Simulation summary

DFT-r2SCAN run on K3P (P63/mmc), +2.4% biaxial strain in the (0001) plane finished: mean atomic volume = 36.5 Å3/atom
PET-OMat-S+D3(BJ) (machine-learned potential) run on ZnIn2SnN4 (I-4) (remark: without LO-TO splitting) finished: top zone-centre optical mode = 602 cm-1
rSCAN run on MgZr2Rh3 (P4/mmm) finished: near-Fermi-level density of states (DOS, window half-width ≈ 0.2 eV) = 0.550 states/eV per atom
DFT-PBEsol run on KAuS3 (C2/c) (remark: without LO-TO splitting) finished: top zone-centre optical mode = 410 cm-1
rev-vdW-DF2 run on Mg3Hg3S4Te2 (P3m1) finished: mean atomic volume = 27.9 Å3/atom
LAK run on TiPtSi (P63mc), on the lattice of TiCoSi finished: theoretical band gap Eg = 0.00 eV
r2SCAN+D3(BJ)-ATM run on Rb2NaAsF6 (Fm-3m) finished: static relative permittivity = 8.6
DFT-r2SCAN run on FrK2I2Br (Cm), on the lattice of FrRb2I2Br finished: lowest optical-branch frequency at the BZ center (negative for an imaginary mode) = 22.09 cm-1, mean clamped-ion dielectric constant = 2.555, isotropically averaged refractive index n(λ → ∞) = 1.599